{"formula": "MoLi3O3H3", "sg": "R3", "xc": "PET-OMAD-S (machine-learned potential)", "elastic constant C44 [GPa]": 29.48, "Poisson's ratio (Hill average)": 0.199, "longitudinal speed of sound in a polycrystal [km/s]": 5.733, "transverse speed of sound in a polycrystal [km/s]": 3.514, "elastic Debye temperature [K]": 539.1}
{"formula": "AlPt6Co", "sg": "P4/mmm", "xc": "EAM (force field)", "elastic constant C44 [GPa]": 85.76, "Poisson's ratio (Hill average)": 0.378, "longitudinal speed of sound in a polycrystal [km/s]": 4.418, "transverse speed of sound in a polycrystal [km/s]": 1.956, "elastic Debye temperature [K]": 269.7}